First-principles data

## tetragonal CeFeGe3 (I4mm), uniaxial strain ∥ [001]: -2%
rSCAN results
volume per atom: 17.7 A^3/atom